Simulation summary

Compound	Space group	Case	Method	Remark	Result
Al2Ba2Mg15 (10-11)	R-3m	-	r2SCAN	on (10−11), next to Ba and Mg	Ea(H2* dissociation, r2SCAN) 0.50 eV; Ea(H2(g) dissociative adsorption, r2SCAN) 0.435 eV; r2SCAN final-state (FS) energy of H2 split into neighbouring adsorbates -0.67 eV; H2 dissociation TS energy (r2SCAN) 0.43 eV
GeSc4Te3 (201)	Cmmm	-	r2SCAN	on (201), next to Ge and Sc	Ea(H2* dissociation, r2SCAN) 0.75 eV; Ea(H2(g) dissociative adsorption, r2SCAN) 0.531 eV; r2SCAN final-state (FS) energy of H2 split into neighbouring adsorbates 0.44 eV; H2 dissociation TS energy (r2SCAN) 0.53 eV
CuLuO2 (01-12)	R-3m	-	r2SCAN	on (01−12), next to Lu and O	Ea(H2* dissociation, r2SCAN) 1.00 eV; Ea(H2(g) dissociative adsorption, r2SCAN) 0.857 eV; H2 dissociation TS energy (r2SCAN) 0.86 eV
AgPrSb2 (102)	P4/nmm	-	r2SCAN	on (102), nearest to Pr and Sb	Ea(H2* dissociation, r2SCAN) 0.87 eV; Ea(H2(g) dissociative adsorption, r2SCAN) 0.717 eV; r2SCAN final-state (FS) energy of H2 split into neighbouring adsorbates 0.48 eV; H2 dissociation TS energy (r2SCAN) 0.72 eV
InOTi3 (100)	Pm-3m	-	r2SCAN	on the Ti2O side of (100), next to Ti	Ea(H2* dissociation, r2SCAN) 0.23 eV; H2 dissociation TS energy (r2SCAN) -0.25 eV; r2SCAN final-state (FS) energy of H2 split into neighbouring adsorbates -1.86 eV
Mg6PrY (01-18)	R-3m	-	r2SCAN	on (01−18), nearest to Y	Ea(H2* dissociation, r2SCAN) 0.10 eV; H2 dissociation TS energy (r2SCAN) -0.15 eV
PrCuAs2	P4/nmm	(102) surface	r2SCAN	on (102), nearest to As and Pr	Ea(H2* dissociation, r2SCAN) 0.61 eV; Ea(H2(g) dissociative adsorption, r2SCAN) 0.464 eV; r2SCAN final-state (FS) energy of H2 split into neighbouring adsorbates -0.12 eV; H2 dissociation TS energy (r2SCAN) 0.46 eV
AsS3Sc4 (100)	I4/mmm	-	r2SCAN	on (100), next to Sc	Ea(H2* dissociation, r2SCAN) 1.37 eV; Ea(H2(g) dissociative adsorption, r2SCAN) 1.2 eV; H2 dissociation TS energy (r2SCAN) 1.20 eV
YNi4Si	Cmmm	(110) surface	r2SCAN	on the Ni side of (110), next to Ni	Ea(H2* dissociation, r2SCAN) 0.05 eV; r2SCAN final-state (FS) energy of H2 split into neighbouring adsorbates -0.70 eV; H2 dissociation TS energy (r2SCAN) -0.24 eV
antiperovskite Co3InN (100)	-	-	r2SCAN	on the Co2N side of (100), next to Co	Ea(H2* dissociation, r2SCAN) 0.43 eV; Ea(H2(g) dissociative adsorption, r2SCAN) 0.35 eV; r2SCAN final-state (FS) energy of H2 split into neighbouring adsorbates 0.21 eV; H2 dissociation TS energy (r2SCAN) 0.35 eV
pyrite-type CdS2 (100)	-	-	r2SCAN	on (100), next to S	Ea(H2* dissociation, r2SCAN) 1.22 eV; Ea(H2(g) dissociative adsorption, r2SCAN) 1.151 eV; H2 dissociation TS energy (r2SCAN) 1.15 eV
C5Y4 (110)	Pbam	-	r2SCAN	on (110), next to Y	Ea(H2* dissociation, r2SCAN) 0.20 eV; r2SCAN final-state (FS) energy of H2 split into neighbouring adsorbates -0.94 eV; H2 dissociation TS energy (r2SCAN) -0.04 eV
As2SrZn2 (10-11)	P-3m1	-	r2SCAN	on (10−11), next to As and Zn	Ea(H2* dissociation, r2SCAN) 1.22 eV; Ea(H2(g) dissociative adsorption, r2SCAN) 1.146 eV; r2SCAN final-state (FS) energy of H2 split into neighbouring adsorbates 0.91 eV; H2 dissociation TS energy (r2SCAN) 1.15 eV
LaNbO4	I41/a	(001) surface	r2SCAN	on (001), nearest to O	Ea(H2* dissociation, r2SCAN) 1.36 eV; Ea(H2(g) dissociative adsorption, r2SCAN) 1.252 eV; H2 dissociation TS energy (r2SCAN) 1.25 eV
CaGa2Mg6 (112)	P4/mmm	-	r2SCAN	on (112), next to Ca, Ga and Mg	Ea(H2* dissociation, r2SCAN) 0.44 eV; Ea(H2(g) dissociative adsorption, r2SCAN) 0.343 eV; r2SCAN final-state (FS) energy of H2 split into neighbouring adsorbates -0.42 eV; H2 dissociation TS energy (r2SCAN) 0.34 eV
GaOY3 (010)	Cmcm	-	r2SCAN	on (010), next to Y	Ea(H2* dissociation, r2SCAN) 0.14 eV; r2SCAN final-state (FS) energy of H2 split into neighbouring adsorbates -2.30 eV; H2 dissociation TS energy (r2SCAN) -0.23 eV
spinel Cu2GeO4	I41/amd	(112) surface	r2SCAN	on (112), next to Cu and O	Ea(H2* dissociation, r2SCAN) 0.60 eV; H2 dissociation TS energy (r2SCAN) 0.51 eV
N7Zr8 (221)	C2/m	-	r2SCAN	on (221), next to Zr	Ea(H2* dissociation, r2SCAN) 0.41 eV; Ea(H2(g) dissociative adsorption, r2SCAN) 0.2 eV; r2SCAN final-state (FS) energy of H2 split into neighbouring adsorbates -1.19 eV; H2 dissociation TS energy (r2SCAN) 0.20 eV
NTi2Zn (001)	Cmcm	-	r2SCAN	on (001), next to Ti	Ea(H2* dissociation, r2SCAN) 0.13 eV; H2 dissociation TS energy (r2SCAN) -0.12 eV; r2SCAN final-state (FS) energy of H2 split into neighbouring adsorbates -0.89 eV
As4MgSi2Zn (100)	I-4	-	r2SCAN	on (100), next to Mg and Si	Ea(H2* dissociation, r2SCAN) 0.65 eV; H2 dissociation TS energy (r2SCAN) 0.55 eV
As4Ga2MgSi (102)	I-42m	-	r2SCAN	on (102), next to As and Ga	Ea(H2* dissociation, r2SCAN) 0.47 eV; Ea(H2(g) dissociative adsorption, r2SCAN) 0.379 eV; r2SCAN final-state (FS) energy of H2 split into neighbouring adsorbates -0.32 eV; H2 dissociation TS energy (r2SCAN) 0.38 eV
Sr3Mg2In9	Immm	(123) surface	r2SCAN	on (123), next to In and Sr	Ea(H2* dissociation, r2SCAN) 0.57 eV; Ea(H2(g) dissociative adsorption, r2SCAN) 0.458 eV; r2SCAN final-state (FS) energy of H2 split into neighbouring adsorbates -0.03 eV; H2 dissociation TS energy (r2SCAN) 0.46 eV
Ni5Pt2 (31-1)	C2/m	-	r2SCAN	on (31−1), next to Ni and Pt	Ea(H2* dissociation, r2SCAN) 0.08 eV; r2SCAN final-state (FS) energy of H2 split into neighbouring adsorbates -0.86 eV; H2 dissociation TS energy (r2SCAN) -0.20 eV
SrCu9Si2	I41/amd	(210) surface	r2SCAN	on (210), next to Cu	Ea(H2* dissociation, r2SCAN) 0.18 eV; Ea(H2(g) dissociative adsorption, r2SCAN) 0.079 eV; H2 dissociation TS energy (r2SCAN) 0.08 eV
GeHfMn (11-21)	P-62m	-	r2SCAN	on the HfGe side of (11−21), nearest to Hf	Ea(H2* dissociation, r2SCAN) 0.45 eV; Ea(H2(g) dissociative adsorption, r2SCAN) 0.086 eV; H2 dissociation TS energy (r2SCAN) 0.09 eV
Y3InN	Pm-3m	(100) surface	r2SCAN	on the Y2N side of (100), next to Y	Ea(H2* dissociation, r2SCAN) 0.23 eV; r2SCAN final-state (FS) energy of H2 split into neighbouring adsorbates -2.11 eV; H2 dissociation TS energy (r2SCAN) -0.06 eV
BePu2Si3 (111)	Fmmm	-	r2SCAN	on (111), next to Pu	Ea(H2* dissociation, r2SCAN) 0.09 eV; H2 dissociation TS energy (r2SCAN) -0.10 eV
LaCu5Sn	Pnma	(011) surface	r2SCAN	on (011), next to Cu and La	Ea(H2* dissociation, r2SCAN) 0.18 eV; Ea(H2(g) dissociative adsorption, r2SCAN) 0.047 eV; r2SCAN final-state (FS) energy of H2 split into neighbouring adsorbates -0.76 eV; H2 dissociation TS energy (r2SCAN) 0.05 eV
Y2Ge5	Pmmn	(112) surface	r2SCAN	on (112), next to Ge and Y	Ea(H2* dissociation, r2SCAN) 0.68 eV; Ea(H2(g) dissociative adsorption, r2SCAN) 0.446 eV; r2SCAN final-state (FS) energy of H2 split into neighbouring adsorbates 0.11 eV; H2 dissociation TS energy (r2SCAN) 0.45 eV
NOZr3 (131)	C2/m	-	r2SCAN	on (131), next to Zr	Ea(H2* dissociation, r2SCAN) 0.27 eV; H2 dissociation TS energy (r2SCAN) -0.15 eV; r2SCAN final-state (FS) energy of H2 split into neighbouring adsorbates -1.25 eV
Cu2In5Zr4 (10-1)	P2/m	-	r2SCAN	on (10−1), next to Zr	Ea(H2* dissociation, r2SCAN) 0.25 eV; H2 dissociation TS energy (r2SCAN) -0.15 eV
orthorhombic LuFeO3	Pnma	(121) surface	r2SCAN	on (121), next to Fe and O	Ea(H2* dissociation, r2SCAN) 0.77 eV; Ea(H2(g) dissociative adsorption, r2SCAN) 0.55 eV; H2 dissociation TS energy (r2SCAN) 0.55 eV